## H-terminated Si(100)-(2×1) (one H per dimer atom), surface Si atom (bonded to 3 Si, and to Ga of the adsorbate; level with the adsorbate-free surface's top heavy atom) beside the adsorbed product of the step Si-H* + GaMe3 → Si-GaMe2* + CH4, adsorbed at a surface density of 0.85 × 10¹⁴ per cm²
r2SCAN+rVV10 results
remark: the product may have lower forms
shortest Si–Si bond: 2.36 Å
maximum Si–Si bond length: 2.41 Å
silicon–gallium bond distance to the adsorbate: 2.40 Å